Computed values

amorphous In-Zn-O with In:Zn = 5:1, In atom (bonded to 5 O; to 6 O without the defect; 3.47 Å from the defect) at an O vacancy (charge +2; the missing O was bonded to 4 In; nearest metals In at 2.3 Å, In at 2.7 Å, In at 2.7 Å, In at 2.9 Å and In at 3.5 Å) by r2SCAN (remark: not checked against measurements; a learned potential made the glass; includes a lasting rearrangement of the glass; without the cell's charged background, about 0.2 eV higher per unit of positive charge; with the core hole its sign may differ) → ΔEB(In 1s, initial state) with respect to the pristine-film In average 0.11 eV, In 1s binding energy shift without final-state effects, relative to the same atom in the absence of the defect -0.05 eV
amorphous In-Ga-Zn oxide (In:Ga:Zn = 2:3:1), In atom (neighbours O at 2.07, 2.09, 2.19, 2.20 and 2.21 Å; nearest metal Ga at 3.22 Å; 1.98 Å from the defect) at an O vacancy (charge +2; the missing O was bonded to 1 In and 2 Ga; nearest metals Ga at 2.0 Å, In at 2.0 Å, Ga at 3.0 Å, Ga at 3.1 Å and Ga at 3.5 Å) by r2SCAN (remark: not checked against measurements; a learned potential made the glass; without the cell's charged background, about 0.2 eV higher per unit of positive charge; with the core hole its sign may differ) → ΔEB(In 1s, initial state) with respect to the pristine-film In average 0.45 eV, In 1s binding energy shift without final-state effects, relative to the same atom in the absence of the defect 0.53 eV
amorphous In-Ga oxide (In:Ga = 2:1), In atom (bonded to 5 O; to 6 O without the defect; 2.56 Å from the defect) at an O vacancy holding one H (charge +1; as H on metal; the missing O was bonded to 4 In; nearest metals In at 2.2 Å, In at 2.2 Å, In at 2.5 Å, In at 2.6 Å and Ga at 3.6 Å) by r2SCAN (remark: not checked against measurements; a learned potential made the glass; without the cell's charged background, about 0.2 eV higher per unit of positive charge; with the core hole its sign may differ) → ΔEB(In 1s, initial state) with respect to the pristine-film In average 0.23 eV, In 1s binding energy shift without final-state effects, relative to the same atom in the absence of the defect 0.09 eV
amorphous In-Ga-O with In:Ga = 3:1, In atom (bonded to 5 O; to 6 O without the defect; 2.57 Å from the defect) at an O vacancy (charge 0; the missing O was bonded to 3 In and 1 Ga; nearest metals In at 1.5 Å, In at 2.4 Å, Ga at 2.5 Å, In at 2.6 Å and In at 2.8 Å) by r2SCAN (remark: not checked against measurements; a learned potential made the glass; it may ionize in a larger cell; includes a lasting rearrangement of the glass; with the core hole its sign may differ) → ΔEB(In 1s, initial state) with respect to the pristine-film In average 0.02 eV, In 1s binding energy shift without final-state effects, relative to the same atom in the absence of the defect 0.23 eV